{"compound": "Hf4Ni4BiSb3 (hafnium nickel bismuth antimonide)", "space_group": "Fmm2, No. 42", "method": "rVV10", "density of states within about 0.4 eV of the Fermi level [states/eV per atom]": 0.653}
{"compound": "TaWS5", "space_group": "C2/c", "system": "at 1.5 GPa", "method": "LDA", "density of states within about 0.4 eV of the Fermi level [states/eV per atom]": 0.544}
{"compound": "C8H8O2Te2", "space_group": "P-1, No. 2", "system": "at a pressure of 1.5 GPa", "method": "r2SCAN+D3(BJ)", "density of states within about 0.4 eV of the Fermi level [states/eV per atom]": 0.086}
{"compound": "intermetallic Co4RhNiAl6", "space_group": "Imm2, No. 44", "system": "uniaxial [001] strain of +0.5%", "method": "HSE12s", "density of states within about 0.4 eV of the Fermi level [states/eV per atom]": 0.285, "spin polarisation near the Fermi level [%]": -20.80, "largest spin moment on one atom [μB]": 1.632}